compound	space group	case	functional	remark	result
Si4Ti3Zr	Pm	(100)-plane biaxial strain: +3%, cell clamped out of plane	DFT (PBEsol)	-	average nearest-neighbor distance 2.547 Å; shortest Si–neighbor distance in the first coordination shell 2.439 Å; maximum distance from Si to its first-shell neighbors 2.917 Å
lead(II) selenide	-	ultrathin sheet	DFT (PBE)	-	average nearest-neighbor distance 2.816 Å; geometric thickness (center to center of the outermost atoms) 1.550 Å; cell parameter a 4.072 Å; mean distance d_avg of the 3 nearest atoms from the Pb site 2.816 Å
iron diantimonide	I4/mcm	+1% axial strain along [001] at fixed cross-section	DFT (PBEsol)	-	average nearest-neighbor distance 2.747 Å; shortest Sb–neighbor distance in the first coordination shell 2.747 Å; maximum distance from Sb to its first-shell neighbors 3.538 Å
Hf2Si6Ti	C222	at the lattice parameters of TiTa2Si6	DFT (PBEsol)	-	average nearest-neighbor distance 2.543 Å; mean distance d_avg of the 10 nearest atoms from the Hf site 2.687 Å
MoO4Ta	P2_1/c	+1.12% shear deformation between [001] and [010]	DFT (PBE)	-	average nearest-neighbor distance 2.027 Å; shortest Mo–neighbor distance in the first coordination shell 2.087 Å; maximum distance from Mo to its first-shell neighbors 2.161 Å
AsClFe2	-	ultrathin sheet, +1.6% uniaxial strain along the shortest lattice vector, other dimensions fixed	DFT (PBEsol)	-	average nearest-neighbor distance 2.406 Å; geometric thickness (center to center of the outermost atoms) 3.390 Å; shortest Fe–neighbor distance in the first coordination shell 2.404 Å; maximum distance from Fe to its first-shell neighbors 2.419 Å
CdO2Sn	P4/nmm	at the lattice parameters of ZnSnO2	DFT (PBEsol)	-	average nearest-neighbor distance 2.150 Å; mean distance d_avg of the 4 nearest atoms from the Cd site 2.108 Å
NbSSe5Sn2	-	ultrathin sheet, biaxial strain ε_∥ = +2%	DFT (PBE)	-	average nearest-neighbor distance 2.621 Å; geometric thickness (center to center of the outermost atoms) 3.323 Å; shortest S–neighbor distance in the first coordination shell 2.618 Å; maximum distance from S to its first-shell neighbors 2.657 Å
CdMgSe2	Cm	at the lattice parameters of CdMnSe2	DFT (PBEsol)	-	average nearest-neighbor distance 2.543 Å; mean distance d_avg of the 4 nearest atoms from the Mg site 2.530 Å
LaLuO3	P3m1	+1.6% biaxial strain in the (0001) plane, other dimensions held	DFT (PBEsol)	-	average nearest-neighbor distance 2.267 Å; shortest O–neighbor distance in the first coordination shell 2.110 Å; maximum distance from O to its first-shell neighbors 3.087 Å
Mn3TaZn4	Cmmm	(100)-plane biaxial strain: +1.5%, cell clamped out of plane	DFT (PBEsol)	-	average nearest-neighbor distance 2.614 Å; shortest Ta–neighbor distance in the first coordination shell 2.623 Å; maximum distance from Ta to its first-shell neighbors 2.801 Å
RbCuAlN2	P-4m2	+1% biaxial strain in the (001) plane, other dimensions held	DFT (PBE)	-	average nearest-neighbor distance 2.210 Å; shortest Cu–neighbor distance in the first coordination shell 1.990 Å; maximum distance from Cu to its first-shell neighbors 1.990 Å
Sn2SSe	Pmn21	+2% biaxial strain in the (010) plane, other dimensions held	rev-vdW-DF2	-	average nearest-neighbor distance 2.713 Å; shortest Sn–neighbor distance in the first coordination shell 2.639 Å; maximum distance from Sn to its first-shell neighbors 2.818 Å
F8PbSn	-	ultrathin sheet	DFT (PBE)	-	average nearest-neighbor distance 1.995 Å; geometric thickness (center to center of the outermost atoms) 3.954 Å; cell parameter a 6.051 Å; mean distance d_avg of the 6 nearest atoms from the Pb site 2.129 Å
K4Cl3Br	Pmmm	+2.4% biaxial strain in the (010) plane, other dimensions held	DFT-LDA	-	average nearest-neighbor distance 3.215 Å; shortest K–neighbor distance in the first coordination shell 3.196 Å; maximum distance from K to its first-shell neighbors 3.804 Å
SI2	P42/mnm	on the lattice of SeI2	r2SCAN+D3(BJ)	-	average nearest-neighbor distance 2.714 Å; mean distance d_avg of the 4 nearest atoms from the S site 2.714 Å
europium titanium oxide	Pm-3m	(110)-plane biaxial strain: +2.4%, cell clamped out of plane	DFT (PBEsol)	-	average nearest-neighbor distance 2.123 Å; shortest Ti–neighbor distance in the first coordination shell 1.963 Å; maximum distance from Ti to its first-shell neighbors 1.986 Å
α-Bi2Rh	-	(001)-plane biaxial strain: +3%, cell clamped out of plane	r2SCAN meta-GGA	-	average nearest-neighbor distance 2.756 Å; shortest Rh–neighbor distance in the first coordination shell 2.725 Å; maximum distance from Rh to its first-shell neighbors 2.856 Å
Cd2SeTe	R3m	(0001)-plane biaxial strain: +2%, cell clamped out of plane	DFT (PBE)	-	average nearest-neighbor distance 2.761 Å; shortest Te–neighbor distance in the first coordination shell 2.860 Å; maximum distance from Te to its first-shell neighbors 2.886 Å
B4WZr	P-6m2	+3.6% shear deformation between [1-100] and [0001]	DFT (PBE)	-	average nearest-neighbor distance 1.977 Å; shortest B–neighbor distance in the first coordination shell 1.770 Å; maximum distance from B to its first-shell neighbors 1.873 Å
Fe3MnNiPt	P4mm	(001)-plane biaxial strain: -2.25%, cell clamped out of plane	DFT (PBEsol)	doubtful	average nearest-neighbor distance 2.447 Å; shortest Ni–neighbor distance in the first coordination shell 2.452 Å; maximum distance from Ni to its first-shell neighbors 2.502 Å
InGaAl2P4	Pm	+1.5% uniaxial strain along [010], other dimensions held	r2SCAN meta-GGA	-	average nearest-neighbor distance 2.391 Å; shortest P–neighbor distance in the first coordination shell 2.359 Å; maximum distance from P to its first-shell neighbors 2.561 Å
N3NaSi2	Cmc2_1	+2.25% shear deformation between [100] and [001]	DFT (PBEsol)	-	average nearest-neighbor distance 1.829 Å; shortest Na–neighbor distance in the first coordination shell 2.401 Å; maximum distance from Na to its first-shell neighbors 2.594 Å
ScGeBiS4	-	sheet	r2SCAN meta-GGA	-	average nearest-neighbor distance 2.645 Å; geometric thickness (center to center of the outermost atoms) 9.387 Å; cell parameter a 3.864 Å; average distance from the S site to the atoms in its nearest-neighbour shell 2.733 Å
HfVSi4	Amm2	+4.5% shear strain between [100] and [010]	DFT (PBE)	-	average nearest-neighbor distance 2.488 Å; shortest Si–neighbor distance in the first coordination shell 2.403 Å; maximum distance from Si to its first-shell neighbors 2.986 Å
Al2BaO6Zr	P4/mmm	at the lattice parameters of BaAl2TiO6	DFT (PBE)	-	average nearest-neighbor distance 2.005 Å; mean distance d_avg of the 12 nearest atoms from the Zr site 2.527 Å
AgIn5S8	F-43m	+2% biaxial strain in the (001) plane, other dimensions held	DFT (PBEsol)	-	average nearest-neighbor distance 2.545 Å; shortest S–neighbor distance in the first coordination shell 2.508 Å; maximum distance from S to its first-shell neighbors 2.727 Å
NbSnSe4	-	sheet	DFT (PBE)	-	average nearest-neighbor distance 2.609 Å; geometric thickness (center to center of the outermost atoms) 3.184 Å; cell parameter a 3.701 Å; b-axis lattice constant 6.813 Å; mean distance d_avg of the 3 nearest atoms from the Se site 2.707 Å
Al3Ga2InN6	Cm	(010)-plane biaxial strain: +2.4%, cell clamped out of plane	DFT (PBE)	-	average nearest-neighbor distance 1.960 Å; shortest Ga–neighbor distance in the first coordination shell 1.969 Å; maximum distance from Ga to its first-shell neighbors 2.095 Å
MoN2Ta	Pmm2	at the lattice parameters of TaNbN2	DFT (PBE)	-	average nearest-neighbor distance 2.225 Å; mean distance d_avg of the 6 nearest atoms from the Mo site 2.248 Å
Al5CuRu4	P-6m2	at the lattice parameters of Ag4CuAl5	DFT (PBEsol)	-	average nearest-neighbor distance 2.678 Å; mean distance d_avg of the 12 nearest atoms from the Ru site 2.782 Å
indium monotelluride	-	ultrathin sheet	DFT (PBE)	-	average nearest-neighbor distance 2.859 Å; geometric thickness (center to center of the outermost atoms) 3.753 Å; cell parameter a 4.388 Å; b-axis lattice constant 11.49 Å; mean distance d_avg of the 3 nearest atoms from the Te site 2.904 Å